First-principles data

ferroelectric orthorhombic ZrO₂, Se(O) center, on the 4a site with 3 Zr + 1 O neighbours at a mean 2.23 Å by HSE06 (remark: this charge state isn't settled) => distance from the Se atom to its nearest neighbour, O (charge +4) 1.77 Å, displacement of the Se atom from the lattice site (charge +4) 1.31 Å, distance from the Se atom to its nearest neighbour, O (charge +2) 1.84 Å, displacement of the Se atom from the lattice site (charge +2) 0.18 Å, distance from the Se atom to its nearest neighbour, Zr (charge 0) 2.44 Å, displacement of the Se atom from the lattice site (charge 0) 0.50 Å